r2SCAN predicts that a statistically disordered mixed crystal of NiFeB (space group I4/mcm) has a mixing energy of 40.0 meV/atom, an interaction parameter of 0.240 eV per shared site, a net spin moment of 0.87 μB/atom, a density of 7.81 g/cm³ and a volume above Vegard's law of 0.6 %.